At the r2SCAN level, Ca3Nb4O12F2 in R-3m, no. 166 shows a hull distance of 39 meV/atom, a cohesive energy (E_coh) of 6.48 eV per atom and a theoretical density of 4.23 g cm⁻³.
According to r2SCAN, Sc3Ag2Ga3 in Cmcm, no. 63 has a partial DOS of Sc 3d states at EF per eV and Sc atom of 0.94, a partial DOS of Ag 4d states at EF per eV and Ag atom of 0.079, a partial DOS of Ga 4s states at EF per eV and Ga atom of 0.020 and a partial DOS of Ga 4p states at EF per eV and Ga atom of 0.40.
At the r2SCAN+U level, CoHfF6 in R-3m, no. 166 shows a VB1–VB2 splitting in the spin channel of the VBM of 0.00 eV.
According to r2SCAN+rVV10, K2AgCdBr5 in Cmc21, no. 36 has a conduction-band effective mass of 0.38 m_e.
At the r2SCAN level, Ti4GaGe7 in I-4m2, no. 119 shows a second-order elastic constant C11 of 244 GPa, a second-order elastic constant C12 of 89.4 GPa, a second-order elastic constant C13 of 56.2 GPa, a second-order elastic constant C33 of 192 GPa, a second-order elastic constant C44 of 83.3 GPa and a second-order elastic constant C66 of 113 GPa.
According to r2SCAN, Ta4RuRh5 in P-1 has a ħω_p of 3.08 eV, a Fermi-surface rms average of vF of 2.75 ×10⁵ m/s, a ρ0λ product of 16.1 ×10⁻¹⁶ Ω m², a minimum plasma frequency of 2.68 eV, a maximum plasma energy ħω_p of 3.54 eV and an electrical resistivity times electron mean free path (ρ·λ) for transport along the best axis of 12.2 ×10⁻¹⁶ Ω m².
According to r2SCAN+rVV10 shifted to the HSE06 gap, MgZnSe2 in P3m1, no. 156 has a refractive index perpendicular to the c axis at 589 nm of 2.40 and a real part of the refractive index for E ∥ c at 589 nm of 2.38.
At the r2SCAN level, PbBiCu4FeS6 in Pmc21, no. 26 shows a Néel point of 231 K, a T_MFA of 701 K, a Curie-Weiss temperature θCW of -676 K, a magnon band width of 83 meV, a speed of the fastest magnons of 47 km s⁻¹ and a magnon velocity (minimum) of 4.8 km s⁻¹.
According to r2SCAN, Sr3CaHf4O12 in Pm, no. 6 has a Vzz(Ca) of -2.69 ×10²¹ V/m², a calcium electric field gradient (EFG) asymmetry parameter of 0.02, a Ca NQCC (absolute value) of 2.65 MHz and a highest nuclear quadrupole resonance frequency of calcium of 0.568 MHz.
According to r2SCAN, RbInHfF6 in P-31c, no. 163 has a hull distance of 71 meV/atom, a cohesive energy (E_coh) of 4.99 eV per atom, a theoretical density of 4.99 g cm⁻³ and a formation energy E_f calculated with spin–orbit coupling (SOC) of -3.343 eV per atom.
At the r2SCAN level, Ca5Al in Cmmm, no. 65 shows an absorption cross section per unit volume of a small sphere in water from 400 to 700 nm of 46 μm²/μm³ and an absorption cross section per unit volume of a small sphere in water from 700 to 1350 nm of 6.5 μm²/μm³.
At the r2SCAN level, SrNp2N4 in I41/amd shows an E_f of -1.4 eV per atom.
According to r2SCAN+U+rVV10, CrF3·9H2O in R3, no. 146 has a mean atomic volume of 9 A^3/atom.
At the r2SCAN level, MgAs4 in P21/c, no. 14 shows an E_f of -0.3 eV per atom. As measured, MgAs4 (P41212) has a formation enthalpy of -126 kJ/mol (298 K).
According to r2SCAN, Pd4In3 in R-3 has an E_f of -0.6 eV per atom.
According to HSE06, LaPt4Bi in F-43m has a calculated electronic band gap Eg with SOC included of 0.00 eV.